First-principles data

1. orthorhombic BaLa₂MgO₅ (Immm, orthorhombic): r²SCAN B0 116 GPa